{"formula": "surface Co(CO)4 splitting into Co(CO)3 and CO, all adsorbed, on Al/Co-terminated CoAl(110) precovered with 4.4 CH3 per nm²", "case": "0.91 nm² surface supercell", "xc": "r²SCAN+rVV10//rev-vdW-DF2", "remark": "the same calculation in rev-vdW-DF2 missed its lab check on clean surfaces' barriers; the layer rearranges into a higher form than its reference, and a lower one may exist; no saddle, and the path may rise further; the slab's lower magnetic state isn't used", "energy of the highest point on the proposed path relative to the gas-phase reactant [eV]": -3.56}